Calculated properties

r2SCAN predicts that monoclinic CoMg$_{3}$La [P2$_{1}$/m] has a σ$_{abs}$/V for a small spherical nanoparticle in water at λ = 400–700 nm of 16 μm²/μm³ and a σ$_{abs}$/V for a small spherical nanoparticle in water at λ = 700–1350 nm of 4.4 μm²/μm³.

r2SCAN shifted to the HSE06 gap gives monoclinic CoBaS$_{2}$ [P2$_{1}$/m] a refractive index (589 nm, nearly ⊥ ab plane) of 2.67, an index of refraction at 589 nm along a principal axis tilted 8° from a of 3.04 and an index of refraction at 9° to the b-axis for a wavelength of 589 nm of 3.66.

r2SCAN+rVV10 predicts that KPb2Cl5 [P21/c] has a calculated direct gap E$_{g}$^dir of 4.16 eV and a calculated band gap in the presence of spin-orbit coupling of 3.39 eV. As measured, KPb2Cl5 (P21/c) has a band gap of 4.79 eV (monoclinic).

r2SCAN gives orthorhombic PtNi$_{2}$Y$_{2}$ [Immm] an EFG V$_{zz}$ (Y) of -4.90 ×10²¹ V/m², an EFG asymmetry parameter η at the Y site of 0.49, an EFG V$_{zz}$ (Ni) of 5.07 ×10²¹ V/m², an EFG asymmetry parameter η at the Ni site of 0.30, a Ni NQCC (absolute value) of 19.8 MHz and a position of the highest-frequency peak in the nickel NQR spectrum of 10.1 MHz.

r2SCAN predicts that tetragonal GaZn$_{4}$Ag$_{3}$La$_{2}$ [P-4m2] has a modulus of rigidity (G) of 11.4 GPa, a Young modulus of 32.6 GPa, a Poisson's ratio of 0.43, a mass density of 7.48 g/cc, a bulk modulus of 76.5 GPa and a universal anisotropy index A^U of 2.4.

r2SCAN gives Cs2PaNp3O12 [P-1] an effective density of states in the valence band at 300 K of 7.1e+20 cm⁻³, an energy separation to the next valence band of the same spin of 0.30 eV and a depth of the opposite-spin valence-band top below the VBM of 0.79 eV.

r2SCAN predicts that TiCuSb [I4/mmm] has a titanium 3d occupation number per atom of 3.1, a normalized first moment of the occupied Ti 3d projected density of states about E$_{F}$ of -2.08 eV, a copper 3d occupation number per atom of 9.7, a normalized first moment of the occupied Cu 3d projected density of states about E$_{F}$ of -3.60 eV, an antimony 5s occupation number per atom of 1.6 and a normalized first moment of the occupied Sb 5s projected density of states about E$_{F}$ of -10.79 eV.

r2SCAN gives tetragonal Y$_{5}$Si$_{4}$ [P4$_{1}$2$_{1}$2] a minimum Si–Si interatomic distance of 2.51 angstrom and a shortest Y–Si bond length of 2.84 angstrom.

r2SCAN+U predicts that monoclinic NpInRb$_{2}$Cl$_{6}$ [P2$_{1}$/c] has an In NQCC (absolute value) of 23.0 MHz and a position of the highest-frequency peak in the indium NQR spectrum of 3.77 MHz.

r2SCAN predicts that orthorhombic Ga$_{4}$AgCoSc$_{2}$ [Amm2] has an average volume per atom of 16 Å³ per atom.

r2SCAN+U shifted to the HSE06 gap gives maricite-type FeNaPO$_{4}$ an optical absorption edge at 1 μm⁻¹ (direct transitions only) of 4.28 eV, a calculated onset–gap separation (E$_{onset}$ − E$_{gap}$) of 0.21 eV, an optical absorption edge at 10 μm⁻¹ (direct transitions only) of 6.43 eV, an optical absorption coefficient for vertical transitions at a wavelength of 589 nm of 0.00 per μm and an ideal solar cell efficiency for a 0.5 μm thick absorber with direct absorption only of 0.0 %.

r2SCAN+U predicts that monoclinic VAs$_{3}$O$_{9}$ [Cc] has a bulk-to-shear modulus ratio of 1.47, a longitudinal sound velocity of 4.95 km s⁻¹, a speed of sound (transverse waves) of 2.95 km s⁻¹, a v$_{m}$ of 3.27 km s⁻¹, a Θ$_{D}$ of 407 K and a minimum lattice thermal conductivity of 1.1 W m⁻¹ K⁻¹.